DFT results

Calculations on yttrium cobalt germanide (Y2Co3Ge) (R-3m, No. 166) with DFT-PBEsol yield a density of states within about 0.4 eV of the Fermi level of 1.113 states/eV per atom.
Calculations on a Mo(Zr)⁰ center (site 2 of 4) in hafnium zirconium molybdenum nitride (HfZr4MoN6) (Pm, No. 6) (24-atom cell) with HLE17 yield a density of states within about 0.4 eV of the Fermi level of 0.480 states/eV per atom.
Calculations on a Ge(C) center in CSi5 (P-3m1, No. 164) (1 in 6) with HSEsol yield a density of states within about 0.4 eV of the Fermi level of 0.024 states/eV per atom.
With DFT-r2SCAN, we obtain for IrRhCoAl3 (Pmm2) a density of states within about 0.4 eV of the Fermi level of 0.266 states/eV per atom, a spin polarisation near the Fermi level of 40.38 % and a largest spin moment on one atom of 0.852 μB.
Calculations on TaPt intermetallic (Pmma, No. 51) with MS0 yield a density of states within about 0.4 eV of the Fermi level of 0.715 states/eV per atom.
With vdW-DF, we obtain for a neutral Mg-on-Si antisite in Mg2Si (P4/nmm) (24-atom cell) (remark: doubtful) a density of states within about 0.4 eV of the Fermi level of 0.316 states/eV per atom.
With DFT-PBEsol, we obtain for an In(Au)⁰ center (site 4 of 4) in Au9CuIn2 intermetallic (P4/mmm, No. 123) (24-atom cell) (remark: doubtful) a density of states within about 0.4 eV of the Fermi level of 0.336 states/eV per atom.
With DFT-PBEsol, we obtain for a V(Co)⁰ center (site 5 of 5) in NbCo3 intermetallic (P3m1, No. 156) (36-atom cell) (remark: not the ground state) a density of states within about 0.4 eV of the Fermi level of 1.384 states/eV per atom, a spin polarisation near the Fermi level of -13.69 %, a net spin moment of the cell of 8.974 μB and a largest spin moment on one atom of 1.093 μB.
With DFT-HSE06, we obtain for a Sn(Ti) center in cubic Laves phase Cr2Ti (1 in 8) a density of states within about 0.4 eV of the Fermi level of 0.426 states/eV per atom.
With DFT-PBEsol, we obtain for a Si(Cu) center in B2 CuPd (12.5% Si) a density of states within about 0.4 eV of the Fermi level of 0.323 states/eV per atom.
With r2SCAN+rVV10, we obtain for a Cu(Pt) center (next to 4 Pd and 8 Pt) in MoPt6Pd intermetallic (P4/mmm, No. 123) (1 in 24) a density of states within about 0.4 eV of the Fermi level of 0.931 states/eV per atom.
Calculations on Sr2Ni (P-1) with vdW-DF-cx yield a density of states within about 0.4 eV of the Fermi level of 0.875 states/eV per atom.
Calculations on Cu2In2NiRhZr2 (P-4m2, No. 115) with AM05 yield a density of states within about 0.4 eV of the Fermi level of 0.582 states/eV per atom.
Calculations on niobium tungsten nickel germanide (NbW3Ni4Ge4) (Pm, No. 6) with DFT (LDA) yield a density of states within about 0.4 eV of the Fermi level of 0.480 states/eV per atom.
With DFT-r2SCAN, we obtain for iron silicide (Fe5Si3) (Cmmm, No. 65) a density of states within about 0.4 eV of the Fermi level of 0.406 states/eV per atom, a spin polarisation near the Fermi level of 47.17 %, a largest spin moment on one atom of 2.870 μB and an orbital moment of the most magnetic element of 0.006 μB. Experiment gives Fe5Si3 (Mn5Si3 type, P63/mcm) an ordered moment of 1.05 μB (for Fe, one of two inequivalent Fe sites).
With DFT-r2SCAN, we obtain for Co2Cu4Al intermetallic (Cm, No. 8) a density of states within about 0.4 eV of the Fermi level of 0.482 states/eV per atom, a spin polarisation near the Fermi level of -39.43 % and a largest spin moment on one atom of 1.898 μB.
Calculations on a Rh(Mg)⁰ center in MgLaRh4 intermetallic (F-43m, No. 216) (24-atom cell) with DFT-PBEsol yield a density of states within about 0.4 eV of the Fermi level of 1.187 states/eV per atom.
Calculations on Ca2Cu4PSi3 (P4mm, No. 99) with HISS yield a density of states within about 0.4 eV of the Fermi level of 0.188 states/eV per atom.
With DFT-r2SCAN, we obtain for a Zn(Sn) center (site 1 of 2) in CrPd12Sn3 intermetallic (P4/mmm, No. 123) (1 in 6) a density of states within about 0.4 eV of the Fermi level of 0.718 states/eV per atom, a spin polarisation near the Fermi level of 23.82 %, a net spin moment of the cell of 6.194 μB and a largest spin moment on one atom of 3.443 μB.
With DFT-r2SCAN, we obtain for a Si(Co)⁰ center in cobalt aluminum silicide (CoAlSi) (P21/m, No. 11) (36-atom cell) a density of states within about 0.4 eV of the Fermi level of 0.395 states/eV per atom.
With DFT-PBEsol, we obtain for a W(Cr) center in L12 CrPd3 (Pm-3m, No. 221) (1 in 8) a density of states within about 0.4 eV of the Fermi level of 1.079 states/eV per atom, a spin polarisation near the Fermi level of 5.23 %, a net spin moment of the cell of 1.96 μB and a largest spin moment on one atom of 3.133 μB.
With SOGGA11, we obtain for Sr2AgGa (P4/mmm) a density of states within about 0.4 eV of the Fermi level of 0.709 states/eV per atom.
With DFT-HSE06, we obtain for a V(In)⁰ center (site 3 of 3) in Pd4AuIn3 intermetallic (P4/mmm, No. 123) (32-atom cell) a density of states within about 0.4 eV of the Fermi level of 0.313 states/eV per atom.
With DFT-r2SCAN, we obtain for a Cr(Pt)⁰ center (site 1 of 5) in MoCrPt14 intermetallic (P4/mmm, No. 123) (32-atom cell) a density of states within about 0.4 eV of the Fermi level of 1.026 states/eV per atom, a spin polarisation near the Fermi level of 20.02 %, a net spin moment of the cell of 8.9 μB and a largest spin moment on one atom of 3.306 μB.
Calculations on F substituting for N (next to 4 Hf, 1 Nb and 1 Zr) in HfZr3NbN5 (I4mm) (1 in 25) with r2SCAN+D3(BJ)+SOC yield a density of states within about 0.4 eV of the Fermi level of 0.297 states/eV per atom.
Calculations on Au3Ag2Zn2 intermetallic (C2/m, No. 12) with DFT-PBEsol yield a density of states within about 0.4 eV of the Fermi level of 0.252 states/eV per atom.
With DFT-PBEsol, we obtain for the (11-20) NiAs-type CoSb surface (7.6 Å film) a density of states within about 0.4 eV of the Fermi level of 1.238 states/eV per atom.
With GAM, we obtain for a neutral Pt vacancy (site 4 of 4) in Ta2Pt9Ni (P4/mmm) (24-atom cell) a density of states within about 0.4 eV of the Fermi level of 0.768 states/eV per atom, a spin polarisation near the Fermi level of -40.52 %, a net spin moment of the cell of 2.292 μB and a largest spin moment on one atom of 0.778 μB.
Calculations on a neutral N interstitial in Sc6SbAs3S2 (P-1) (36-atom cell) with DFT-PBEsol yield a density of states within about 0.4 eV of the Fermi level of 0.308 states/eV per atom.
Calculations on a V(Hf)⁰ center (next to 8 Hf and 4 In) in ordered Hf3In0.5Al0.5 (P4/mmm, No. 123) (32-atom cell) with HSEsol yield a density of states within about 0.4 eV of the Fermi level of 0.725 states/eV per atom.
Calculations on a Mg(Ti) center in AlCTi2 MAX phase (1 in 16) with DFT-r2SCAN yield a density of states within about 0.4 eV of the Fermi level of 0.402 states/eV per atom.
With r2SCAN+D4+SOC, we obtain for ordered Ga0.7Al0.3 (P-1, No. 2) a density of states within about 0.4 eV of the Fermi level of 0.366 states/eV per atom.